Simulation summary

Cd4S3Te(010) slab (space group Cm), 10.6 Å film by GGA-PBEsol -> surface energy 0.29 J/m2
AgAuMn(100) slab (space group I4mm), 5.0 Å film by SevenNet-0 (machine-learned potential) -> surface energy 1.20 J/m2
GaCu2La2(100) slab (space group Immm), 4.3 Å film by r²SCAN+SOC (remark: doubtful: it includes the strain energy of another functional's geometry) -> surface energy 1.03 J/m2
K5LiSb2 (space group R-3m), (10-10) surface, 5.1 Å film by optB88-vdW -> surface energy 0.41 J/m2
Ga5Ge(100) slab (space group Cmmm), 11.7 Å film by r²SCAN -> surface energy 0.36 J/m2
HgZn4STe4 (space group R3m), (11-20) surface, 8.5 Å film by HSE -> surface energy 0.15 J/m2
Ga3N2P(010) slab (space group Cmc2_1), 8.8 Å film by PBEsol+D3 (remark: doubtful: it includes the strain energy of another functional's geometry) -> surface energy 1.48 J/m2
ZnBa2(101) slab (space group I4/mcm), 13.7 Å film by r²SCAN -> surface energy 0.40 J/m2
Ti2Fe (space group I4/mmm), (110) surface, 6.3 Å film by HSE12 (remark: doubtful: it includes the strain energy of another functional's geometry) -> surface energy 2.56 J/m2
Rb2Se5(010) slab (space group C2/m), 12.7 Å film by r²SCAN -> surface energy 0.27 J/m2
CoZr2Sc(100) slab (space group Pnma), 6.2 Å film by GGA-PBEsol -> surface energy 1.92 J/m2
RbCsO2Cl(010) slab (space group Cm), 4.9 Å film by r²SCAN+D3(BJ) (remark: doubtful: the reference from which the result counts may be unsound) -> surface energy 0.24 J/m2
FeMnCaGe2(100) slab (space group I-4m2), 5.8 Å film by PET-OMat-S (machine-learned potential) -> surface energy 1.27 J/m2
HfZrSn (space group P-62m), (10-10) surface, 20.0 Å film by HISS (remark: doubtful: it includes the strain energy of another functional's geometry) -> surface energy 2.04 J/m2
La2AgIn3 (space group P3m1), (11-20) surface, 7.3 Å film by HSE (remark: doubtful: it includes the strain energy of another functional's geometry) -> surface energy 1.00 J/m2
radium oxide(11-20) slab (space group P6_3/mmc), 11.6 Å film by GGA-PBEsol -> surface energy 0.48 J/m2
LiSbS (space group P21/m), (010) surface, 10.9 Å film by r²SCAN (remark: doubtful: the cells may differ in a second way, such as a distortion that only some of them made, so their differences needn't come from the stated change) -> surface energy 0.50 J/m2
CoVGe(010) slab (space group Pnma), 3.6 Å film by r²SCAN+rVV10 (remark: doubtful: it includes the strain energy of another functional's geometry) -> surface energy 2.37 J/m2
ZnMgTe2(010) slab (space group Pna2_1), 4.4 Å film by PBEsol+D3(BJ) -> surface energy 0.53 J/m2
WCoNi2 (space group I4/mmm), (100) surface, 3.5 Å film by r²SCAN (remark: doubtful: the cells may be in different spin or electronic states, so their differences needn't come from the stated change) -> surface energy 3.03 J/m2
Sc3BiTe2 (space group I4/mmm), (001) surface, 8.8 Å film by PET-OMAD-S (machine-learned potential) -> surface energy 0.49 J/m2
Sc4AsS3(100) slab (space group I4/mmm), 13.1 Å film by r²SCAN -> surface energy 0.64 J/m2
Sn3Ge4C(11-20) slab (space group P3m1), 6.1 Å film by MACE-MPA-0 (machine-learned potential) -> surface energy 0.42 J/m2
La6GeSe5(010) slab (space group C2/m), 6.4 Å film by r²SCAN+SOC (remark: doubtful: it includes the strain energy of another functional's geometry) -> surface energy 0.86 J/m2